Computed values

| Compound | System | Method | Remark | Atom-to-atom spread (1σ) of the initial-state Ga 1s shift [eV] | Initial-state min(E_B) − ⟨E_B⟩ for Ga 1s [eV] | Highest Ga 1s binding energy shift from the atoms' average in the initial-state approximation [eV] |
|---|---|---|---|---|---|---|
| gallium zinc oxide (amorphous, 5 Ga per 1 Zn) | 60 Ga atoms, defect-free, quenched sample 5 | r²SCAN | not checked against measurements; a learned potential made the glass | 0.19 | -0.40 | 0.53 |